DFT results

Calculations on an isolated Mn adatom on Pt(111) under 3% biaxial compressive strain with r²SCAN+rVV10 (remark: this method missed its lab check on metal adatoms; the program warned about an electronic state) yield an adsorption energy from the free atom (negative if bound) of -4.188 eV.
Calculations on silicon on the aluminum site in corundum (aluminium oxide) (spin state with total moment 1 μB for defect charge -2 and 0 μB for defect charge -3) with r²SCAN (remark: one vibration describes it poorly; one charge would lose its carrier to a band; from an extrapolated curve; such values missed their lab check) yield a Huang Rhys factor (charge -3, from the geometry of charge -2) of 33.